Within r2SCAN+rVV10, C<sub>6</sub>H<sub>15</sub>N<sub>3</sub>O<sub>9</sub> (P2<sub>1</sub>) is found to have an electron density of states mass of 15 m_e, an effective density of conduction states at 300 K of 1.5e+21 per cm³, a distance to the next conduction band of 0.00 eV, a hole mass of 3.1 m_e, a hole density of states mass of 6.0 m_e and an effective density of valence states at 300 K of 3.7e+20 per cm³.

ordered ZrI<sub>0.5</sub>Cl<sub>2.5</sub> (Amm2) was studied in r2SCAN+rVV10, where its electron density of states mass equals 4.2 m_e, its effective density of conduction states at 300 K equals 2.2e+20 per cm³, its distance to the next conduction band equals 0.16 eV, its hole mass equals 0.26 m_e, its hole density of states mass equals 3.9 m_e and its effective density of valence states at 300 K equals 2e+20 per cm³.

KTlReF<sub>6</sub> (P-31c) was studied in r2SCAN, where its electron density of states mass equals 1.5 m_e, its effective density of conduction states at 300 K equals 4.5e+19 per cm³, its distance to the next conduction band of its spin equals 0.17 eV, its distance to the conduction bottom of the other spin equals 0.45 eV, its hole mass equals 5.6 m_e and its hole density of states mass equals 4.1 m_e.

AgCu<sub>4</sub>(AsO<sub>4</sub>)<sub>3</sub> (C2/c) was studied in r2SCAN, where its electron density of states mass equals 8.4 m_e, its effective density of conduction states at 300 K equals 6.1e+20 per cm³, its distance to the next conduction band of its spin equals 0.00 eV, its hole mass equals 6.7 m_e, its hole density of states mass equals 6.1 m_e and its effective density of valence states at 300 K equals 3.8e+20 per cm³.

Within r2SCAN+rVV10, C<sub>6</sub>H<sub>8</sub>FeN<sub>4</sub>O<sub>3</sub> (P-1) is found to have an electron density of states mass of 13 m_e, an effective density of conduction states at 300 K of 1.1e+21 per cm³, a distance to the next conduction band of 0.06 eV, a hole mass of 8.9 m_e, a hole density of states mass of 7.4 m_e and an effective density of valence states at 300 K of 5.1e+20 per cm³.

Within r2SCAN, Bi<sub>2</sub>CuVO<sub>7</sub> (P-1) is found to have an electron density of states mass of 4.5 m_e, an effective density of conduction states at 300 K of 2.4e+20 per cm³, a distance to the next conduction band of 1.29 eV, a hole mass of 2.4 m_e, a hole density of states mass of 3.9 m_e and an effective density of valence states at 300 K of 1.9e+20 per cm³.

Li<sub>2</sub>Mg<sub>2</sub>Si<sub>4</sub>O<sub>11</sub> (P-1) was studied in r2SCAN, where its electron density of states mass equals 0.50 m_e, its effective density of conduction states at 300 K equals 8.7e+18 per cm³, its distance to the next conduction band equals 1.92 eV, its hole mass equals 15 m_e, its hole density of states mass equals 13 m_e and its effective density of valence states at 300 K equals 1.1e+21 per cm³.

TlGd(CO<sub>3</sub>)<sub>2</sub> (C2/c) was studied in r2SCAN, where its electron density of states mass equals 40 m_e, its effective density of conduction states at 300 K equals 6.3e+21 per cm³, its distance to the next conduction band of its spin equals 0.00 eV, its hole mass equals 2.5 m_e, its hole density of states mass equals 4.8 m_e and its effective density of valence states at 300 K equals 2.6e+20 per cm³.